Computed values

r²SCAN+rVV10 gives polar orthorhombic (Pca21) ZrO2 (clamped to the polar phase's (001) plane at -2% biaxial strain, in its own lowest orientation) a mean Bader charge of Zr of 2.69 e and a mean Bader charge of O of -1.34 e.
r²SCAN+rVV10 gives t-ZrO2 (space group P42/nmc) with uncompensated vacancies on 1.56% of the O sublattice (clamped to the polar phase's (001) plane at 0% biaxial strain, in its own lowest orientation, Zr32O63 cell) a mean Bader charge of Zr of 2.66 e and a mean Bader charge of O of -1.35 e.